[r2SCAN+rVV10] Rb2PdPt2S4 (space group Fmmm): energy above the convex hull = 5 meV per atom, cohesive energy = 4.25 eV/atom, density = 6.02 g cm⁻³, DFT+SOC formation energy = -0.829 eV/atom
[HSE] SrSbF7 (space group P-1): calculated lowest direct bandgap = 6.25 eV, calculated band gap in the presence of spin-orbit coupling = 6.25 eV, calculated smallest direct gap including spin–orbit coupling (SOC) = 6.25 eV
[r²SCAN] Ag2ScSn3Se6 (space group C2/m): Se 4p PDOS per atom integrated over occupied states = 4.7, centroid of the occupied Se 4p PDOS (E_F = 0) = -3.11 eV
[r²SCAN] MgPd2 (space group C2/m): interband imaginary permittivity ε″ at 3 eV = 9.6, interband imaginary permittivity ε″ at 5 eV = 4.8
[r2SCAN+rVV10] C14H14O2Se (space group P-1): C 2p PDOS per atom integrated over occupied states = 2.8, C 2p-band center vs. VBM (occupied states) = -5.04 eV, H 1s PDOS per atom integrated over occupied states = 0.7, H 1s-band center vs. VBM (occupied states) = -5.76 eV, O 2p PDOS per atom integrated over occupied states = 4.6, O 2p-band center vs. VBM (occupied states) = -4.24 eV
[r²SCAN] ScMnAl5 (space group P4/mmm): average net Bader charge per Sc atom = 1.33 e, average net Bader charge per Mn atom = -2.42 e, average net Bader charge per Al atom = 0.22 e
[r²SCAN] Hf2ZrGe (space group Cmcm): total DOS at the Fermi energy calculated with SOC = 0.70 per eV per atom
[r²SCAN] CuInO3 (space group R3m): reflection dip wavelength λ_dip = 620 nm, reflectivity at the bottom of the spectral dip = 25 %
[r²SCAN] LaMn2Ir3 (space group P6/mmm): Ir 5d PDOS per atom integrated over occupied states = 8.0, centroid of the occupied Ir 5d PDOS (E_F = 0) = -2.87 eV
[r²SCAN] Au7Al (space group Fm-3m): colour parameter L* = 82, CIELAB a* = 11, b* = 10, colour coordinate C* (CIELAB) = 14
[r²SCAN] Y11Nb3O24 (space group P1): modulus of rigidity = 74.7 GPa, Young modulus = 193 GPa, Poisson's ratio ν = 0.29, density = 5.36 g cm⁻³, modulus of hydrostatic compression = 154 GPa, universal anisotropy index A^U = 0.24
[r2SCAN+U] Mg6ZnCrO8 (space group P4/mmm): V_zz at the Zn nucleus = -0.29 ×10²¹ V/m², EFG asymmetry parameter η at the Zn site = 0.00, Zn quadrupolar coupling magnitude = 0.869 MHz, highest zero-field quadrupole resonance frequency of the Zn nuclei = 0.261 MHz, V_zz at the Cr nucleus = 2.69 ×10²¹ V/m², EFG asymmetry parameter η at the Cr site = 0.00
[r2SCAN+U+rVV10] C4H8K2N4NiO10 (space group P21/c): V_zz at the K nucleus = -1.78 ×10²¹ V/m², EFG asymmetry parameter η at the K site = 0.95, K quadrupolar coupling magnitude = 2.59 MHz, highest zero-field quadrupole resonance frequency of the K nuclei = 1.48 MHz, V_zz at the Ni nucleus = -22.6 ×10²¹ V/m², EFG asymmetry parameter η at the Ni site = 0.09
[r2SCAN+U] CoCr2TiO6 (space group R3): average volume of cobalt atoms by Bader partitioning = 9.1 Å^3, average volume of chromium atoms by Bader partitioning = 7.7 Å^3, average volume of titanium atoms by Bader partitioning = 6.9 Å^3, average volume of oxygen atoms by Bader partitioning = 11.4 Å^3
[r²SCAN] Y5Pd4Zn (space group P4/mmm): elastic modulus c11 = 135 GPa, elastic modulus c12 = 65.5 GPa, elastic modulus c13 = 68.2 GPa, elastic modulus c33 = 123 GPa, elastic modulus c44 = 31.6 GPa, elastic modulus c66 = 35.1 GPa
[r²SCAN] Zr2MoB6 (space group P6/mmm): Zr 4d PDOS per atom integrated over occupied states = 3.0, centroid of the occupied Zr 4d PDOS (E_F = 0) = -4.20 eV, Mo 4d PDOS per atom integrated over occupied states = 5.0, centroid of the occupied Mo 4d PDOS (E_F = 0) = -3.59 eV, B 2p PDOS per atom integrated over occupied states = 2.5, centroid of the occupied B 2p PDOS (E_F = 0) = -5.44 eV
[r²SCAN] V2Ru3In (space group P4/mmm): shortest V–Ru distance = 2.51 Å, shortest Ru–In distance = 2.87 Å
[r2SCAN+U] LaV(PO4)2 (space group C2): elastic modulus c11 = 117 GPa, elastic modulus c12 = 60.5 GPa, elastic modulus c13 = 45.4 GPa, elastic modulus c22 = 227 GPa, elastic modulus c23 = 101 GPa, elastic modulus c33 = 175 GPa
[r²SCAN] Na2CuP (space group Cmcm): Cu quadrupolar coupling magnitude = 52.1 MHz, highest zero-field quadrupole resonance frequency of the Cu nuclei = 26.3 MHz, V_zz at the P nucleus = -0.51 ×10²¹ V/m², EFG asymmetry parameter η at the P site = 0.67
[r2SCAN+U+rVV10] Rb2NaMoCl6 (space group Fm-3m): n-type DOS effective mass = 1.1 mₑ, effective density of states at the conduction band edge at room temperature = 3e+19 per cm³, spacing of the two lowest conduction bands in the spin channel of the CBM = 0.24 eV, m_h* = 2.2 mₑ, hole DOS effective mass = 3.3 mₑ, effective density of states in the valence band at room temperature = 1.5e+20 per cm³
[r²SCAN] Mg7Ag (space group Fm-3m): Re(ε) at 633 nm = -28, imaginary part of the dielectric constant at a wavelength of 633 nm = 9.8
[r²SCAN] LaNb7O12 (space group P21/c): O 2p PDOS per atom integrated over occupied states = 4.9, O 2p-band center vs. VBM (occupied states) = -5.21 eV
[r²SCAN] MgSc2S3 (space group P-3m1): hyperbolic bandwidth = 0.96 eV, mean ε2 over 800–2500 nm (interband only, no Drude term) = 7.5
[r2SCAN+rVV10] BiIn4Te3 (space group I4/mmm) (remark: metallic, and in good metals electrons carry most of the heat): bulk/shear modulus ratio = 2.27, longitudinal elastic wave velocity (v_l) = 3.30 km/s, speed of sound (transverse waves) = 1.74 km/s, average elastic wave velocity v_m = 1.95 km/s, Debye temperature = 187 K, κ_ph,min = 0.39 W/m-K